When the reaction (O)2ZrCl2* + H2O → (O)2ZrCl(OH)* + HCl (co-reactant's ligand exchange; following O-H* + ZrCl4 → O-ZrCl3* + HCl and then O-H* + O-ZrCl3* → (O)2ZrCl2* + HCl; the grafted Zr is bonded to two O and one OH of the surface) on a-SiO2 at a surface coverage of 4.1 OH/nm² (1.45 nm² supercell) is calculated with r2SCAN+rVV10 (remark: one patch of a glass that a learned potential made; charges from the smooth valence density), the transition-state Bader charge of the reacting zirconium atom is 2.60 e and the transition-state Bader charge of the reacting chlorine atom is -0.55 e.